{"formula": "Rb2Au3TlSb2", "sg": "R-3m", "xc": "r²SCAN+rVV10", "ΔE_f [eV per atom]": -0.30}
{"formula": "BrCl (bromine(I) chloride)", "sg": "P3121, trigonal", "xc": "r²SCAN+D4", "ΔE_f [eV per atom]": -0.10}
{"formula": "VFeLi2O4", "sg": "P1, triclinic", "xc": "r²SCAN+U", "ΔE_f [eV per atom]": -2.21}
{"formula": "PtPaP", "sg": "P63/mmc, hexagonal", "xc": "DFT-PBEsol", "ΔE_f [eV per atom]": -1.13}
{"formula": "TiLuO3I", "sg": "C2/m, monoclinic", "xc": "optB86b-vdW", "ΔE_f [eV per atom]": -2.98}
{"formula": "InMg2Li2", "sg": "R-3m, rhombohedral", "xc": "DFT-r2SCAN", "ΔE_f [eV per atom]": -0.21}
{"formula": "Bi2BaLi2", "sg": "I4/mmm, tetragonal", "xc": "DFT-r2SCAN", "ΔE_f [eV per atom]": -0.83}
{"formula": "TiPdBa2O6", "sg": "Fm-3m, cubic", "xc": "DFT-r2SCAN", "ΔE_f [eV per atom]": -2.50}
{"formula": "TlSbS2", "sg": "R-3m", "xc": "optB86b-vdW", "ΔE_f [eV per atom]": -0.37}
{"formula": "Zr2Si3Te", "sg": "Cmcm, orthorhombic", "xc": "r²SCAN+rVV10", "ΔE_f [eV per atom]": -0.80}
{"formula": "C40 niobium digermanide", "xc": "DFT-r2SCAN", "ΔE_f [eV per atom]": -0.33, "measured": "formation enthalpy = -0.301 eV/atom (298 K)"}
{"formula": "LiSiON", "sg": "Pca21, orthorhombic", "xc": "DFT-r2SCAN", "ΔE_f [eV per atom]": -2.04}